Task: estimate the RPBE on rescaled r2SCAN geometries result for a sulfur interstitial in orthorhombic ZrSi2 [#63] (another low-energy site, S kicks out an Si and takes its site, S next to 3 Si and 4 Zr, host Si displaced off lattice sites, 0.42 Å from the nearest ideal Si site) (remark: not checked against measurements).
Answer: relative energy (above r2SCAN's most stable site, which has S next to 3 Si and 4 Zr, host Si displaced off the lattice sites; without zero-point energy) 0.10 eV